DFT results

Formula	Symmetry	System	Theory	Remark	Compression modulus [GPa]
RuFeIr6	P4/mmm, no. 123	-	PET-OMat-S (machine-learned potential)	-	244
PbZnSe2	Pmmn, no. 59	-	rev-vdW-DF2	-	28
AgCo3Al4	P4/mmm, no. 123	-	MACE-MPA-0 (machine-learned potential)	-	156
Nb5W4Co	P4/mmm, no. 123	-	DFT (PBEsol)	not the ground state; doubtful	242
Mg5ZnSSe5	R3, no. 146	-	PET-OMAD-S (machine-learned potential)	-	50
Mg3NiAu2	P4/mmm, no. 123	-	PET-OMat-S (machine-learned potential)	-	82
FeCo3Ni	Pmm2, no. 25	-	MACE-MPA-0 (machine-learned potential)	not the ground state	171
HfZrTi2V2Ru2	P-4m2, no. 115	on the lattice of HfZrTi2Mn2Ru2	DFT (r2SCAN)	doubtful	198